{"compound": "bare RuAl(110)", "system": "O atom (bonded to Mo, and to Al and Ru of the surface) of intact adsorbed MoO2Cl2, coverage 1.00 per nm²", "method": "r2SCAN ΔSCF on r2SCAN+rVV10 geometries", "remark": "its lab check passed, but had no case like this; partly dissociated, with a bond stretched by over 18%; at best metastable, as a reacted form is lower", "core-level O 1s binding energy (from the Fermi level, calibrated to one measured line) [eV]": 530.13}
{"compound": "*CH₃CH₂OH → *CH₃CHOH + *H on Mo(110) predosed with fluorine to 10.7 atoms nm⁻²", "system": "simulation cell of 1.12 nm² in the surface plane", "method": "harmonic transition-state theory on optB88-vdW//rev-vdW-DF2", "remark": "the same calculation in rev-vdW-DF2 missed its lab check on clean surfaces' barriers; the layer rearranges into a higher form than its reference, and a lower one may exist; the layer has a lower arrangement that the search missed; the barrier may be too high, as the path starts above the reactants' lowest state", "log10 of the backward rate constant in s⁻¹ (300 °C, per site at unit coverages)": 4.7}
{"compound": "HfN", "space_group": "Fm-3m", "system": "randomly placed W atoms on Hf sites, 2.9 per 100 lattice sites, or 6% of the Hf sites", "method": "PBEsol", "density of states at the Fermi level [states/(eV atom)]": 0.29}
{"compound": "gaseous AsH2⁺", "system": "singlet, cation of: arsenic dihydride", "method": "ωB97X-D3(BJ)", "harmonic wavenumber (mode 1 of 3 in ascending order) [cm-1]": 1034, "harmonic wavenumber (mode 2 of 3 in ascending order) [cm-1]": 2274, "harmonic wavenumber (mode 3 of 3 in ascending order) [cm-1]": 2284}